Formula; Symmetry; Case; Theory; Remark; Result
Hf2Co6C; Fm-3m; -; PBEsol; -; "N(E) within ~0.2 eV of EF 0.552 states/eV per atom; degree of spin polarisation around EF -32.60 %; Voigt–Reuss–Hill shear modulus 112.7 GPa; Hill-averaged Young's modulus 291.8 GPa; C12 178.0 GPa; C44 132.7 GPa"
Sc3C2; P-3m1; -; HSE06; -; formation enthalpy -0.61 eV atom⁻¹
ScVIr6; P4/mmm; -; LDA; doubtful: it includes the strain energy of another functional's geometry; formation enthalpy -0.57 eV atom⁻¹
Sc6HfGeN; F-43m; -; PET-OMat-S (machine-learned potential); -; formation enthalpy -0.48 eV atom⁻¹
Ba3SrMg2Si4O14; Cm; +2% uniaxial strain parallel to [010]; HSE06; -; calculated bandgap 6.18 eV
Li4CdN2; C2/m; ε_biax = -1.2% in the (0001) plane; HSE06; -; calculated bandgap 1.38 eV
Cd6HgS3Te4; R3m; -; PBEsol; -; mean atomic volume 30.0 Å3/atom
SrC6; Pm-3m; -; PBEsol; -; mean atomic volume 9.1 Å3/atom